Calculated properties

Compound & System & Theory & Closest oxygen–indium distance, charge state 0 [Å] \\
\hline
gamma-indium monoselenide & O interstitial (O_i) & DD-RSH-CAM & 1.97 \\